First-principles data

* metal-insulator-metal stack (amorphous SiO2, W(110) electrodes, O excess of 1.8 atoms/nm²), W vacancy (in the electrode's outer plane; nearest its centre are O at 2.1 Å, O at 2.5 Å and W at 2.7 Å) in a stack: PBEsol on r2SCAN geometries (remark: atoms' shifts narrowly missed their lab check; one small model of the interface; the stack has a lower, rebuilt form) initial-state W 4f binding-energy shift caused by the defect (one atom 3.1 Å from the defect's centre, the lower in value of 2 sorts there) -0.12 eV, initial-state W 4f binding-energy shift caused by the defect (one atom 3.1 Å from the defect's centre, the higher in value of 2 sorts there) 0.12 eV, initial-state W 4f binding-energy shift caused by the defect (mean over 2 atoms 3.2 Å from the defect's centre) -0.15 eV, initial-state Si 2p binding-energy shift caused by the defect (one atom 3.2 Å from the defect's centre) -0.14 eV, initial-state O 1s binding-energy shift caused by the defect (one atom 3.3 Å from the defect's centre) -0.25 eV, initial-state Si 2p binding-energy shift caused by the defect (one atom 3.4 Å from the defect's centre) -0.21 eV
* amorphous In-Ga-O with In:Ga = 2:1, In atom (bonded to 6 O at 2.11 to 2.28 Å), defect-free, melt-quenched sample 7: DFT-r2SCAN (remark: such values missed their lab check, which had only other elements; a learned potential made the glass; the sign means little, as η is near 1) quadrupole coupling C_Q of ¹¹⁵In -141 MHz, field-gradient asymmetry η 0.92
* Ti2AlN (P63/mmc), Ta migration by the vacancy mechanism, on Al's site, paired with a vacancy of Al: PBEsol on r2SCAN geometries (remark: the same calculation in r2SCAN missed its lab check; diffusion in real samples may be far faster) activation energy of diffusion with equilibrium vacancies (against bulk Al) 4.07 eV
* alpha-Al2O3, W interstitial (W_i), spin state with total moment 1 μB for defect charge +5 and 0 μB for defect charge +4: DD-r2SCAN (remark: one charge is never the lowest (negative U); the same atoms are lower as another defect; it has rearranged away from the named sites; a lower electronic state was found; an unsure charge correction; one vibration describes it poorly; such barriers missed their lab check, and real ones can be far lower) classical capture barrier from the configuration-coordinate curves (hole capture at charge +4) 1.01 eV, Marcus capture barrier (hole capture at charge +4) 0.51 eV
* α-cristobalite SiO2(101) surface with 4.9 single silanol groups per nm², band of the twist of CH2 bonded to C and N (mixed with the rock of CH3 bonded to C; wag of CH2 bonded to C and N; 6 modes per cell) at the reacting site after the step O-H* + Hf(NEt2)4 → O-Hf(NEt2)3* + HNEt2, computational cell 1.6 nm² in area: DFT-PBEsol (remark: such values missed their lab check in r2SCAN+rVV10; the product may have lower forms) harmonic wavenumber (intensity-weighted mean) 1264 cm-1
* cyclo[CH(SiCl3)CHCHCHCH]* → cyclo[CH(SiCl2)CHCHCHCH]* + Cl* step on C54-TiSi2(131) (Si/Ti termination, axes a < b < c): rev-vdW-DF2 (remark: not checked against measurements) reaction energy (each species adsorbed separately) -2.09 eV
* Ti (P63/mmc), free-standing [0001] nanowire (d = 0.79 nm), 13 atoms per unit cell: RPBE on rescaled r2SCAN geometries (remark: not checked against measurements; partly reconstructed from the ideal cut) excess energy over the bulk crystal (0 K) 1.085 eV/atom, excess energy per nominal surface area (0 K) 1.93 J/m²
* amorphous In-Zn-O with In:Zn = 2:1, Zn atom (bonded to 4 O; 2.68 Å from the defect) at interstitial H (charge -1; as a hydroxyl; nearest metals Zn at 2.2 Å, In at 2.3 Å, In at 2.4 Å, In at 2.6 Å and Zn at 2.7 Å): DFT-r2SCAN (remark: not checked against measurements; a learned potential made the glass; it may ionize in a larger cell; metals trap two of the electrons, and in HSE06 such forms are almost never as stable as charge +1; includes a lasting rearrangement of the glass; without the cell's charged background, about 0.2 eV higher per unit of positive charge; with the core hole its sign may differ) initial-state Zn 1s binding-energy shift (relative to its element's mean in the defect-free film) 0.38 eV, initial-state Zn 1s binding-energy shift (relative to the same atom without the defect) 0.07 eV
* Zr (P63/mmc), Zn solute: PBEsol on r2SCAN geometries (remark: the same calculation in r2SCAN missed its lab check on differences between solutes) equilibrium activation energy of diffusion by vacancies, from its most stable site 3.03 eV
* bare Au(111) surface, surface Au atom (bonded to 2 H and 9 Au; 0.2 Å above the adsorbate-free surface's top heavy atom) beside the adsorbed product of the step H2 → H* + H* (H2 dissociates at a bond to H), at a coverage of 0.86/nm²: PBEsol ΔSCF on r2SCAN+rVV10 geometries (remark: the real surface's full reconstruction is left out; the product may have lower forms) core-level Au 4f7/2 binding energy (from the Fermi level, calibrated to one measured line) 84.01 eV, core-level Au 4f7/2 binding-energy shift (relative to the substrate's own line) 0.07 eV
* bare Al(111) surface, N atom (bonded to 2 C and Si) of intact adsorbed SiMe2(NMe2)2, at a coverage of 0.91/nm²: RPBE ΔSCF on r2SCAN+rVV10 geometries (remark: not checked against measurements; the hole is probably overscreened in this small cell; a charge-transfer final state, so the main line may lie higher) core-level N 1s binding-energy shift (relative to N bonded to 2 C and Si in gaseous SiMe2(NMe2)2, after adding the adsorbate-free surface's work function) 0.50 eV
* Mg-doped GaAlAs2 (P-4m2, 6.25% of Ga sites substituted, 6.8×10²⁰ cm⁻³), ordered alloy, neutral dopants in a periodic supercell, undoped r2SCAN lattice parameters, without SOC: HSE06 on r2SCAN geometries (remark: this method missed its lab check) optical effective mass along c (undoped host with as many holes in rigid bands) 0.467 m_e, optical effective mass perpendicular to c (undoped host with as many holes in rigid bands) 0.471 m_e
* AlInP2 (P-4m2), Au interstitial (Au_i): DFT-HSE06 (remark: a lower state may be missing; spin-orbit coupling matters here, and is left out; less sure for a partly filled d or f shell; a charge may not be stable; this method missed its lab check) transition level above valence band (+1/0) 1.65 eV, transition level below conduction band (+1/0) 0.62 eV, transition level above valence band (0/-1) 1.72 eV, transition level below conduction band (0/-1) 0.55 eV
* amorphous Ga-Zn-O with Ga:Zn = 2:1, O atom (bonded to 2 Ga and 1 Zn at 1.84 to 1.89 Å), defect-free, melt-quenched sample 8: DFT-r2SCAN (remark: such values missed their lab check; a learned potential made the glass) quadrupole coupling C_Q of ¹⁷O 4.68 MHz, field-gradient asymmetry η 0.21
* Si(100)-(2×1):H with one H per dimer atom, etch step (*Si)2(*SiH)SiH + F2(g) → (*Si)(*SiH)SiHF + *SiF (F2 breaking the Si-Si back bond; biaxially strained by -2%), simulation box with 1.14 nm² in-plane area: rev-vdW-DF2//r2SCAN+rVV10 (remark: not checked against measurements) reaction energy (from the separated reactants to the product) -6.46 eV
* the reaction CH3CHCH* → CH3CCH* + H* on Ni/Si-terminated NiSi(010) (axes b < a < c): rev-vdW-DF2 (remark: this method missed its lab check) activation barrier from the adsorbed reactant 0.68 eV
* the gas-phase oxidative addition Ru(cod)(CO)2 + HCl → RuH(cod)Cl(CO)2, cod: 1,5-cyclooctadiene: ωB97M-V//ωB97X-D3(BJ) (remark: this method missed its lab check on transition metals' reaction enthalpies) reaction enthalpy at 298 K -153.5 kJ/mol, Gibbs energy of reaction at 100 °C and 1 bar -95.9 kJ/mol, Gibbs energy of reaction at 200 °C and 1 bar -80.3 kJ/mol, Gibbs energy of reaction at 300 °C and 1 bar -64.7 kJ/mol, Gibbs energy of reaction at 400 °C and 1 bar -49.2 kJ/mol
* gas-phase protolysis Pt(CH3)3Cp + N2H4 → Pt(NH2NH)(CH3)2Cp + CH4: ωB97M-V//ωB97X-D3(BJ) (remark: this method missed its lab check on activation energies) activation enthalpy at 298 K (from separated reactants, singlet path) 177.5 kJ/mol
* fourth intermediate in the aqueous cleavage of the Ti-O bond of Ti(OH)3-OSi(OH)3 (a cluster model of a silicate of Ti) by H2O2 (keeping its O-O bond), 3 further explicit waters, etchant at 1 mol/L, a path on which the metal first binds the new group; at this point: with the bond whole and a new group other than water on the metal: ωB97M-V/SMD//B3LYP-D4 Ti-O Wiberg bond order (bond to the leaving group) 0.27, intrinsic atomic orbital charge on the central Ti 1.48 e, intrinsic atomic orbital charge on the leaving O -0.86 e
* monoclinic HfO2 (-111) surface, originally unterminated, in which S replaces O at 3.1 per square nanometre, recoil ejection of S from the surface, 1.31 nm² slab at 0 K, outermost S launched along the outward normal, 2 bonds to substrate Hf: HSE06 on r2SCAN geometries (remark: not checked against measurements) frozen-atom removal energy (to take neutral S far away with every atom frozen) 7.01 eV
* polar Pca2₁ phase of ZrO2 with 12.5 cat.% Ce, 0% biaxial strain relative to the polar phase's (111) plane, lowest-energy orientation for this phase, one Zr28Ce4O64 SQS cell: DFT-r2SCAN (remark: not checked against measurements) shortest edge of the pseudocubic cell 5.127 Å, middle edge of the pseudocubic cell 5.160 Å, longest edge of the pseudocubic cell 5.320 Å
* elementary step CHCHCCHCHCHCCO* + * → CHCHCCHCHCHC* + CO* on Rh(100): rev-vdW-DF2 C-C distance in the transition state (breaking bond) 1.79 Å, magnitude of the transition state's imaginary frequency (rigid slab) 355 cm-1, net Bader charge on the adsorbate in the transition state -0.94 e, zero-point correction to the forward barrier -0.06 eV
* Si2Ta (P6222), P bound to the Ta vacancy, P coordination: 7 Si + 2 Ta, incl. E_f of the Ta vacancy, μ_P from P2(g), μ_Ta from elemental Ta: DFT-r2SCAN (remark: not checked against measurements) solution energy (without zero-point energy) 3.69 eV, solution energy (with zero-point energy) 3.71 eV
* m-O2Zr, C interstitial (C_i), overall spin moment 1 μB when the defect charge is -1, 0 μB when it is -2, metastable arrangement when it is -2: DFT-r2SCAN (remark: one charge is never the lowest (negative U); the host also self-traps holes; such barriers missed their lab check, and real ones can be far lower) classical capture barrier from the configuration-coordinate curves (hole capture at charge -2) 1.04 eV, Marcus capture barrier (hole capture at charge -2) 0.80 eV
* bimolecular oxidative-addition reaction between Pt(CH3)2(g) and SiHCl3(g) producing PtH(SiCl3)(CH3)2(g): PBE0-D3(BJ)//ωB97X-D3(BJ) (remark: the same calculation in ωB97M-V missed its lab check on activation energies) transition-state enthalpy at 298 K (relative to the separated reactants, singlet path, step 2 of 2) -108.9 kJ/mol
* an O vacancy with 2 N in place of 2 O beside it near the interface of amorphous HfO2 on amorphous InGaZn4O7, 0.6 Å into the amorphous InGaZn4O7 from interface 1: DFT-HSE06 (remark: one site in one model; a metastable level; a nearby site is lower; a lower state of another sort isn't counted; includes a wider rearrangement of the stack; an unsure charge correction; this method missed its lab check) transition level above valence band of amorphous InGaZn4O7 (+5/+4) 1.35 eV
* Pd2Si (P-62m), Hf on Pd's site, the lowest of the inequivalent sites: RPBE on r2SCAN geometries (remark: not checked against measurements; the whole cell distorts, so it may depend on the cell's size) solution energy (against bulk Hf and bulk Pd) -0.17 eV
* amorphous Ga-Zn oxide (Ga:Zn = 1:2), H atom (neighbours Zn at 1.66 Å (which has 3 O), Ga at 1.72 Å (5 O); nearest O at 2.53 and 2.60 Å) at interstitial H (charge -1; as H on metal; nearest metals Zn at 1.7 Å, Ga at 1.7 Å, Zn at 2.7 Å, Zn at 3.0 Å and Zn at 3.1 Å): HSE06 on r2SCAN geometries (remark: such values missed their lab check, which had only other elements; a learned potential made the glass; usually not the lowest form at this charge) quadrupole coupling C_Q of ²H 0.076 MHz, field-gradient asymmetry η 0.23
* 8-formula-unit perovskite BaZrO3 cell containing 2 Gd in place of Ba and 1 vacant Ba site, lowest-energy configuration found, zero stress, Pmm2, pseudocubic axes a ≤ b ≤ c, single domain at 0 K, clamped strain: r2SCAN+rVV10 with PBEsol's Born charges and ε∞ (remark: this method missed its lab check; the cell is polar, so this may be a frozen ferroelectric's response) mean static permittivity 30.9, static permittivity along a 29.2, static permittivity along b 30.5, static permittivity along c 33.1
* the aqueous reaction H2O2 + Ti(OH)3(NHTiF3) → TiF3(OOH) + Ti(OH)3(NH2), undissociated molecules at 1 mol/L in pure water, no explicit solvent: LC-ωPBE-D3(BJ)/SMD//B3LYP-D4 (remark: checked against only a few measurements) Gibbs energy of reaction at 25 °C -88.1 kJ/mol
* a 2-atom Zn cluster on bare RuAl(110), unreacted with the surface: RPBE (remark: the same calculation in r2SCAN+rVV10 missed its lab check) energy of the heaped or upright form less the flat-lying form 1.07 eV
* rutile-type GeO2(110) bearing 5.6 terminal F/nm² and 5.6 bridging F/nm² after fluorination, etch step *GeF + HCl(g) → *GeF-Cl + H (on 1 O) (HCl splitting its H-Cl bond), simulation box with 1.07 nm² in-plane area: r2SCAN+rVV10 (remark: other bonds change too; sensitive to the slab's thickness) Ge-Cl distance at the transition state (a bond that the reaction forms) 2.42 Å, Cl-H distance at the transition state (a bond that the reaction breaks) 1.41 Å, lower bound on the transition state's imaginary frequency 507 cm-1